When Ba₂IrO₉Ta₂Tl in P3̄m1 is calculated with DFT (r2SCAN), the net magnetization is 0.0 μ_B/atom.

When the (0001) surface of La2Co7 in R-3m is calculated with DFT (r2SCAN), the WF is 2.5 eV.

When PtTiF7 in C2/c is calculated with r2SCAN+rVV10, the formation energy is -2.6 eV per atom.

We ran DFT (r2SCAN) on As₄Ba₂Fe₃Ir in C222 and found that its net magnetization is 0.2 μ_B/atom.

When BeO₆Ta₂ in R32 is calculated with hybrid DFT (HSE06), the computed smallest direct gap is 4.95 eV.

When Mn₆Mo₅Si₈ (100) in Pnma is calculated with DFT (r2SCAN), the WF is 4.8 eV.

We ran DFT (r2SCAN) on Ba₄CaGe in Cm (remark: the magnetic order is undecided) and found that its maximum magnetic moment on an individual atom is 0.19 μ_B, its magnetization is 0.02 T, its abs((N_↑ − N_↓)/(N_↑ + N_↓)) at E_F is 48 % and its ferromagnetic stabilization energy relative to the lowest competing magnetic order is -3 meV per magnetic atom.

When Cd7CoCr22S40 in C2 is calculated with hybrid DFT (HSE06), the computed energy gap is 1.5 eV.

We ran DFT (r2SCAN) on CrTaTi in P4₁22 and found that its V/N is 16 Å3/atom.

We ran r2SCAN+U on BNiO₄Pb in Pnma and found that its formation energy is -1.7 eV per atom.

We ran DFT (r2SCAN) on NaBeSb in P63/mmc and found that its mass per unit volume is 3.68 g/cm³ and its E_coh is 2.78 eV per atom. In the lab, NaBeSb (P63/mmc) shows a density of 3.71 g/cm³ (Ni2In type, directly measured density).

We ran r2SCAN+rVV10 on Ag₂As₄SiZn₃ in P1̄ and found that its formation energy is -0.1 eV per atom.